CoO2 (cobalt dioxide), 2D form, +1.6% uniaxial strain in its plane, at right angles to a shortest lattice vector | r2SCAN | ionization potential 8.14 eV
WSeTe, 2D form, +2.4% biaxial strain in its plane | HSE06@PBE (remark: doubtful) | ionization potential 5.50 eV
ordered Mg0.5Hg0.5Br2, 2D form | HSE03 | ionization potential 7.53 eV
InSe (indium monoselenide), 2D form | HSE06@PBE | ionization potential 6.35 eV
WSe2 (tungsten diselenide), 2D form | PBEsol | ionization potential 5.19 eV
Sc2SeTe2, 2D form | optB88-vdW (remark: doubtful) | ionization potential 5.64 eV
SnSSe, 2D form | PBEsol (remark: doubtful) | ionization potential 6.11 eV
GaTe (gallium(II) telluride), 2D form | WC | ionization potential 5.36 eV
SnGeSeTe, 2D form | rev-vdW-DF2 (remark: doubtful) | ionization potential 4.88 eV
MoS2, sheet | HSE06@PBE | ionization potential 6.04 eV
MoWS2Se2, 2D form, +1.6% uniaxial strain along a shortest lattice vector | HSE06 | ionization potential 5.92 eV
ordered In0.5Ga0.5S, 2D form, on the lattice of InGaSe2 | HSE03 (remark: doubtful) | ionization potential 6.61 eV
CdPSe3, 2D form, +4% biaxial strain in its plane | HSE06@PBE | ionization potential 6.31 eV
ordered InTe0.5Se0.5, 2D form | PBEsol (remark: doubtful) | ionization potential 5.33 eV
Sn2TiS6, 2D form, +0.75% biaxial strain in its plane | PBE | ionization potential 6.50 eV
GeSb2S4, sheet | SCAN (remark: doubtful) | ionization potential 6.22 eV
PbO, sheet, +1.5% biaxial strain in its plane | HSE06@PBE | ionization potential 5.75 eV
TiSnS2Se2, sheet | PBE (remark: doubtful) | ionization potential 5.84 eV
PtSe2 (platinum diselenide), 2D form | HSE03 | ionization potential 6.10 eV
TlI, sheet | PW91 | ionization potential 5.37 eV
NaSbSeTe, sheet, +2.4% uniaxial strain along a shortest lattice vector, other dimensions held | r²SCAN+D3(BJ) | ionization potential 4.93 eV
TiHfS2Se2, 2D form, +1.5% uniaxial strain along a shortest lattice vector | PBE (remark: doubtful) | ionization potential 5.70 eV
GaIn3Se3S, 2D form, -0.75% biaxial strain in its plane | HSE06@PBE | ionization potential 6.51 eV
SnS2, sheet, +4.5% biaxial strain in its plane | PBEsol+D3(BJ) | ionization potential 6.93 eV